{"formula": "In4Ga3P3As4", "sg": "Cm", "case": "substitutional Ti impurity at the In site (Ti_In) (next to 3 As and 1 P), 1 in 12", "xc": "LDA", "remark": "doubtful: the moment doesn't fit the electron count, so bands are partly filled on this k-mesh", "theoretical gap between filled and empty levels [eV]": 0.000}
{"formula": "KTlSe2", "sg": "I4/mcm", "xc": "LDA", "energy of formation [eV per atom]": -0.74}
{"formula": "AuGaS2", "sg": "Cc", "case": "(010) facet, 16.8 Å film", "xc": "LDA", "theoretical smallest direct gap [eV]": 1.530}
{"formula": "W4PtCuAl10", "sg": "I4/mmm", "case": "substitutional Fe impurity at the Al site (Fe_Al) (next to 8 Al and 4 W), 10% Fe", "xc": "r²SCAN+SOC", "density of states within about 0.4 eV of the Fermi level [states/eV per atom]": 0.438, "net spin moment of the cell [μB]": 4.526, "largest spin moment on one atom [μB]": 3.057, "largest orbital moment on one atom, in size [μB]": 0.086}